Calculated properties

Calculations on the point defect O(F) in strontium magnesium fluoride (SrMgF4) [No. 36] (site at 0 0.08 0.57, multiplicity 4, Wyckoff letter a) with r2SCAN with HSE06 band edges (remark: further charges may be stable) yield a unpaired electrons (charge +2) of 1, a unpaired electrons (charge +1) of 0.00, a unpaired electrons (charge 0) of 1 and a unpaired electrons (charge -1) of 0.00.
With HSE06, we obtain for interstitial Sn in chalcopyrite CdSnP2 [I-42d] (remark: further charges may be stable) a transition level above valence band (+2/+1) of 0.93 eV, a transition level below conduction band (+2/+1) of 0.27 eV, a transition level above valence band (+1/0) of 1.00 eV and a transition level below conduction band (+1/0) of 0.20 eV.
With r2SCAN+rVV10, we obtain for WO9S2 [No. 14] a cohesive energy with spin-orbit coupling of 4.90 eV/atom.
Calculations on the point defect Cr(Sn) in wurtz-kesterite SnCdAg2S4 (at the defect's most favorable μ limit) with r2SCAN+rVV10 with HSE06 band edges yield a formation energy with Fermi level in mid gap of 1.22 eV.
Calculations on the (10-10) surface of MnNb4S8 [P63/mmc] (ending in half a plane of Nb over 2 S) with r2SCAN yield a surface energy of 1.18 J/m2.
Calculations on Si on B's site in AgBO2 [Cc] with HSE06 yield a transition level above valence band (+1/0) of 0.76 eV, a transition level below conduction band (+1/0) of 2.01 eV, a transition level above valence band (0/-1) of 1.14 eV and a transition level below conduction band (0/-1) of 1.64 eV.
With HSE06, we obtain for In(i) migration in 3C-silicon carbide [No. 216] (q=+3) a migration barrier (in all three dimensions) of 3.69 eV.
Calculations on the (01-12) surface of delafossite silver gallium oxide [No. 166] (O termination above AgGa) with r2SCAN yield a surface energy of 0.82 J/m2.